DFT results

Within r2SCAN+rVV10, wurtzite Zn0.67Mg0.33O with Ge on 2.08% of the cation sites and compensating vacancies on 2.08% of the cation sites (stress-free, one quasi-random Zn30Mg16GeO48 cell, single domain) (remark: this method missed its lab check) is found to have a piezoelectric constant d33 of 16.7 pm/V, a piezoelectric constant d31 of -7.2 pm/V, a piezoelectric constant d15 of -11.0 pm/V and a piezoelectric constant d33,f of a clamped film (along c) of 8.21 pm/V. Within r2SCAN+rVV10, wurtzite AlN carrying Hf on the cation sublattice at 8.33% site occupancy and C on the anion sublattice at 8.33% site occupancy (stress-free, Al44Hf4C4N44 SQS supercell, one configuration, monodomain) (remark: this method missed its lab check) is found to have a piezoelectric constant d33 of 8.3 pm/V, a piezoelectric constant d31 of -3.1 pm/V, a piezoelectric constant d15 of -2.0 pm/V and a piezoelectric constant d33,f of a clamped film (along c) of 6.36 pm/V. Within r2SCAN+rVV10, In-doped polar orthorhombic Hf0.5Zr0.5O2 (Pca2₁) with In on 18.8% of cation sites and charge-compensating vacancies on 4.69% of O sites (at zero stress, single quasirandom Hf13Zr13In6O61 supercell without domain walls, tensor axes: 1 long axis, 3 along P (P = 0 in fluorite)) (remark: not checked against measurements; the polar phase is strongly distorted; a more distorted form of the stress-free polar phase is lower) is found to have a piezoelectric constant d33 of -0.4 pm/V, a piezoelectric constant d31 of 0.2 pm/V, a piezoelectric constant d32 of -2.1 pm/V, a piezoelectric constant d15 of 0.2 pm/V, a piezoelectric constant d24 of 9.1 pm/V and a piezoelectric constant d33,f of a clamped film (along c) of -1.15 pm/V. wurtzite AlN with B on 8.33% of the cation sites, with the dopants confined to every second basal plane (stress-free, Al44B4N48 cell, single domain) was studied in DFT-PBEsol (remark: the same calculation in r2SCAN+rVV10 missed its lab check), where its piezoelectric constant d33 equals 5.6 pm/V, its piezoelectric constant d31 equals -2.3 pm/V, its piezoelectric constant d15 equals -2.3 pm/V and its piezoelectric constant d33,f of a clamped film (along c) equals 4.22 pm/V. Ge-doped wurtzite Al0.75Sc0.25N with Ge on 6.25% of cation sites and charge-compensating vacancies on 2.08% of cation sites (stress-free, Al32Sc12Ge3N48 SQS supercell, one configuration, monodomain) was studied in DFT-HSE06 (remark: the same calculation in r2SCAN+rVV10 missed its lab check), where its piezoelectric constant d33 equals 13.4 pm/V, its piezoelectric constant d31 equals -4.6 pm/V, its piezoelectric constant d15 equals -2.8 pm/V and its piezoelectric constant d33,f of a clamped film (along c) equals 8.97 pm/V. Within DFT-r2SCAN, germanium-doped Hf0.25Zr0.75O2 in the polar Pca2_1 phase, Ge on 6.25% of cation sites (at zero stress, single quasirandom Zr23Hf7Ge2O64 supercell without domain walls, tensor axes: 1 long axis, 3 along P (P = 0 in fluorite)) (remark: not checked against measurements) is found to have a piezoelectric constant d33 of -2.2 pm/V, a piezoelectric constant d31 of -8.2 pm/V, a piezoelectric constant d32 of -2.0 pm/V, a piezoelectric constant d15 of -9.2 pm/V, a piezoelectric constant d24 of 12.7 pm/V and a piezoelectric constant d33,f of a clamped film (along c) of -4.62 pm/V. Within r2SCAN+rVV10, Pca2₁ HfO2 with Sc on 3.12% and Nb on 3.12% of the cation sites (at zero stress, single quasirandom Hf30ScNbO64 supercell without domain walls, tensor axes: 1 long axis, 3 along P (P = 0 in fluorite)) (remark: not checked against measurements) is found to have a piezoelectric constant d33 of -2.0 pm/V, a piezoelectric constant d31 of -2.8 pm/V, a piezoelectric constant d32 of -1.9 pm/V, a piezoelectric constant d15 of -2.6 pm/V, a piezoelectric constant d24 of 6.7 pm/V and a piezoelectric constant d33,f of a clamped film (along c) of -3.43 pm/V. wurtzite GaN with Li on 12.5% of the cation sites and Ti on 25% of the cation sites (stress-free, one quasi-random Ga30Ti12Li6N48 cell, single domain) was studied in DFT-r2SCAN (remark: the same calculation in r2SCAN+rVV10 missed its lab check; functionals disagree widely), where its piezoelectric constant d33 equals 7.3 pm/V and its piezoelectric constant d33,f of a clamped film (along c) equals 4.92 pm/V.